Calculations on Cu2InGaTe4 (space group I-4) with MACE-MPA-0 (machine-learned potential) yield an average volume per atom of 30 Å³ per atom. With SevenNet-l3i5 (machine-learned potential), we obtain for CuRu (space group P-6m2) (remark: without LO-TO splitting) a highest-frequency Γ mode without LO–TO splitting of 201 cm-1.